r2SCAN run on Pb7C3 (lead carbide) (Imm2) finished: atomic volume = 26.2 Å³/atom